Calculated properties

W₃Ti (space group C2/m), uniaxial ε_[010] = +2%, ε_⊥ = 0 by r²SCAN => mean distance to the nearest neighbour 2.721 Å, shortest distance from W to its first shell of neighbours 2.694 Å, longest distance from W to its first shell of neighbours 3.197 Å
CdHgAsBr (space group R3m), -3.6% uniaxial strain along [0001], other dimensions held by PBEsol => mean distance to the nearest neighbour 2.613 Å, shortest distance from Cd to its first shell of neighbours 2.581 Å, longest distance from Cd to its first shell of neighbours 2.581 Å
Bi3Sb3Se2STe6, sheet, +4.5% uniaxial strain in its plane, at right angles to a shortest lattice vector, other dimensions held by PBE => mean distance to the nearest neighbour 2.923 Å, height between the outermost atoms 7.258 Å, shortest distance from S to its first shell of neighbours 2.514 Å, longest distance from S to its first shell of neighbours 2.897 Å
CsCl-type CsH (space group Pm-3m), +1.5% shear strain between [110] and [001] by PBE => mean distance to the nearest neighbour 3.318 Å, shortest distance from Cs to its first shell of neighbours 3.318 Å, longest distance from Cs to its first shell of neighbours 3.365 Å
PbCaTiSnO6 (space group F-43m), on the lattice of PbCaHfSnO6 by PBEsol => mean distance to the nearest neighbour 2.172 Å, mean distance from the Ti site to its 6 nearest neighbours 1.983 Å
Sn₂TiHfS₈ (space group C2/m), sheared by +1.5% between the [100] and [010] axes by r²SCAN => mean distance to the nearest neighbour 2.497 Å, shortest distance from Hf to its first shell of neighbours 2.531 Å, longest distance from Hf to its first shell of neighbours 2.582 Å
tausonite (TiSrO₃), using the CaTiO₃ cell parameters by r²SCAN => mean distance to the nearest neighbour 2.086 Å, mean distance from the Sr site to its 12 nearest neighbours 2.724 Å
ZrHf₂Se₆ (space group P-3m1), under biaxial strain of +1.6% in the (0001) plane, other dimensions fixed by PBE+D3(BJ) => mean distance to the nearest neighbour 2.686 Å, shortest distance from Zr to its first shell of neighbours 2.695 Å, longest distance from Zr to its first shell of neighbours 2.695 Å
Al₃Ni₃Zr₂Y (space group Imm2), under biaxial strain of +2.4% in the (001) plane, other dimensions fixed by PBE => mean distance to the nearest neighbour 2.629 Å, shortest distance from Ni to its first shell of neighbours 2.494 Å, longest distance from Ni to its first shell of neighbours 2.843 Å
Cs₄HFBr₂ (space group Cmmm), under biaxial strain of -3.6% in the (010) plane, other dimensions fixed by PBE => mean distance to the nearest neighbour 3.109 Å, shortest distance from Cs to its first shell of neighbours 2.885 Å, longest distance from Cs to its first shell of neighbours 3.016 Å
In₈CuAu (space group C222), under biaxial strain of -4.5% in the (001) plane, other dimensions fixed by PBEsol => mean distance to the nearest neighbour 2.661 Å, shortest distance from Cu to its first shell of neighbours 2.635 Å, longest distance from Cu to its first shell of neighbours 2.668 Å
Pt6PbSi2 (space group P-62m), on the lattice of Pt6GeSi2 by PBEsol => mean distance to the nearest neighbour 2.439 Å, mean distance from the Pb site to its 9 nearest neighbours 2.643 Å
Ge₂SiC (space group P-4m2), under biaxial strain of +2% in the (100) plane, other dimensions fixed by r²SCAN => mean distance to the nearest neighbour 2.174 Å, shortest distance from Ge to its first shell of neighbours 2.109 Å, longest distance from Ge to its first shell of neighbours 2.355 Å
In2AlP2As (space group Imm2), on the lattice of In2GaP2As by LDA => mean distance to the nearest neighbour 2.421 Å, mean distance from the Al site to its 4 nearest neighbours 2.398 Å
ZrTiSe₄, isolated sheet by PBEsol => mean distance to the nearest neighbour 2.575 Å, height between the outermost atoms 3.184 Å, lattice constant a 3.605 Å, lattice constant b 6.248 Å, mean distance from the Ti site to its 6 nearest neighbours 2.560 Å
HfPbO₃ (space group Amm2), under biaxial strain of +2.4% in the (100) plane, other dimensions fixed by r²SCAN => mean distance to the nearest neighbour 2.106 Å, shortest distance from O to its first shell of neighbours 2.026 Å, longest distance from O to its first shell of neighbours 2.249 Å
delta-SnAu, under biaxial strain of -4.5% in the (11-20) plane, other dimensions fixed by PBEsol => mean distance to the nearest neighbour 2.710 Å, shortest distance from Sn to its first shell of neighbours 2.776 Å, longest distance from Sn to its first shell of neighbours 2.785 Å
MoReO₆ (space group P6/mmm), under biaxial strain of +3% in the (10-10) plane, other dimensions fixed by PBEsol => mean distance to the nearest neighbour 1.909 Å, shortest distance from Re to its first shell of neighbours 1.899 Å, longest distance from Re to its first shell of neighbours 1.940 Å
In3Ga5Se8, sheet, -1% biaxial strain in its plane by LDA => mean distance to the nearest neighbour 2.461 Å, height between the outermost atoms 5.304 Å, shortest distance from In to its first shell of neighbours 2.544 Å, longest distance from In to its first shell of neighbours 2.697 Å
GeSe, isolated sheet, isotropic in-plane strain of +1.5% by PBEsol => mean distance to the nearest neighbour 2.500 Å, height between the outermost atoms 2.606 Å, shortest distance from Se to its first shell of neighbours 2.500 Å, longest distance from Se to its first shell of neighbours 2.673 Å
NiPtGeSi (space group P2₁/m), sheared by +2.25% between the [001] and [010] axes by PBE => mean distance to the nearest neighbour 2.385 Å, shortest distance from Ni to its first shell of neighbours 2.361 Å, longest distance from Ni to its first shell of neighbours 2.775 Å
AlMg₁₄Sb (space group P-6m2), under biaxial strain of -3.6% in the (10-10) plane, other dimensions fixed by PBE => mean distance to the nearest neighbour 3.016 Å, shortest distance from Mg to its first shell of neighbours 2.992 Å, longest distance from Mg to its first shell of neighbours 3.193 Å
ZrSeTe, isolated sheet by r²SCAN => mean distance to the nearest neighbour 2.768 Å, height between the outermost atoms 3.304 Å, lattice constant a 3.921 Å, mean distance from the Zr site to its 6 nearest neighbours 2.807 Å
FeMnIn₂O₆ (space group P-6m2), sheared by +3.38% between the [0001] and [1-100] axes by PBE => mean distance to the nearest neighbour 2.016 Å, shortest distance from O to its first shell of neighbours 1.921 Å, longest distance from O to its first shell of neighbours 2.220 Å
SnGeO₄ (space group Pmn2₁), sheared by +1.12% between the [001] and [100] axes by PBE => mean distance to the nearest neighbour 1.961 Å, shortest distance from Sn to its first shell of neighbours 2.041 Å, longest distance from Sn to its first shell of neighbours 2.108 Å
TiAl₂ (space group Immm), using the Al₂Cu cell parameters by PBE => mean distance to the nearest neighbour 2.718 Å, mean distance from the Ti site to its 12 nearest neighbours 2.757 Å
FeB₂ (space group P6/mmm), uniaxial ε_[0001] = +2.4%, ε_⊥ = 0 by PBEsol => mean distance to the nearest neighbour 1.907 Å, shortest distance from B to its first shell of neighbours 1.751 Å, longest distance from B to its first shell of neighbours 1.751 Å
Sn2OF2 (space group C2/m), -2.25% uniaxial strain along [001], other dimensions held by rev-vdW-DF2 => mean distance to the nearest neighbour 2.132 Å, shortest distance from O to its first shell of neighbours 2.072 Å, longest distance from O to its first shell of neighbours 2.123 Å
TaAgO₃ (space group R-3c), uniaxial ε_[1-100] = +4.5%, ε_⊥ = 0 by PBEsol => mean distance to the nearest neighbour 2.094 Å, shortest distance from Ag to its first shell of neighbours 2.451 Å, longest distance from Ag to its first shell of neighbours 2.494 Å
Ge₃N₄ (space group I-43d), under biaxial strain of +1.5% in the (111) plane, other dimensions fixed by PBEsol => mean distance to the nearest neighbour 1.860 Å, shortest distance from N to its first shell of neighbours 1.858 Å, longest distance from N to its first shell of neighbours 1.868 Å
wurtzite InP (space group P6₃mc), uniaxial ε_[0001] = +2%, ε_⊥ = 0 by r²SCAN => mean distance to the nearest neighbour 2.568 Å, shortest distance from In to its first shell of neighbours 2.568 Å, longest distance from In to its first shell of neighbours 2.595 Å
Ge₂Si₃C₅ (space group P3m1), under biaxial strain of +3% in the (0001) plane, other dimensions fixed by PBE => mean distance to the nearest neighbour 1.944 Å, shortest distance from Ge to its first shell of neighbours 1.995 Å, longest distance from Ge to its first shell of neighbours 2.024 Å